In₃Ga₂As₅ [R3m]; r2SCAN+D3(BJ); E_f -0.37 eV/atom
Pb4HgSnSe6 [P-3m1]; r2SCAN+rVV10; E_f -0.54 eV/atom
ZrSiO₄ [I4̄m2]; MACE-MPA-0 (machine-learned potential); E_f -2.95 eV/atom; vs experiment: ZrSiO4 (phase not stated): formation enthalpy = -2033.4 kJ/mol (298 K)
ZnCdCu₂O₄ [P4/mmm]; MACE-MPA-0 (machine-learned potential); E_f -0.82 eV/atom
NbTiCN [R3m]; PW91 (remark: doubtful: it includes the strain energy of another functional's geometry); E_f -1.08 eV/atom
MoW₃O₁₂ [R3̄]; DFT (r2SCAN) (remark: doubtful: it includes the strain energy of another functional's geometry); E_f -2.16 eV/atom
ZrHfS₄ [R3̄m]; AM05 (remark: doubtful: it includes the strain energy of another functional's geometry); E_f -1.26 eV/atom
Pd₄SiGe [P6̄m2]; rVV10 (remark: doubtful: it includes the strain energy of another functional's geometry); E_f -0.31 eV/atom
Mn₂MoTi [Fm3̄m]; DFT (r2SCAN) (remark: doubtful: it includes the strain energy of another functional's geometry); E_f -0.04 eV/atom
TiSiC₂ [P3m1]; DFT (PBEsol); E_f -0.11 eV/atom
CSiO₄ [P3̄m1]; DFT (r2SCAN); E_f -1.52 eV/atom
In₂NP [R3m]; DFT (PBE); E_f 0.09 eV/atom
rock-salt NbC [Fm-3m]; DFT (r2SCAN); E_f -0.70 eV/atom; vs experiment: formation enthalpy = -140.7 kJ/mol (298 K)
modified-fluorite RuO₂; DFT (PBE) (remark: doubtful: it includes the strain energy of another functional's geometry); E_f -0.94 eV/atom; vs experiment: RuO2 (tetragonal, P42/mnm): formation enthalpy = -305 kJ/mol (298 K)
ZnMgNI [R3m]; RPBE (remark: doubtful: it includes the strain energy of another functional's geometry); E_f -0.12 eV/atom
Pb₃SSe₂ [P3̄m1]; PBEsol+SOC (remark: doubtful: it includes the strain energy of another functional's geometry); E_f -0.29 eV/atom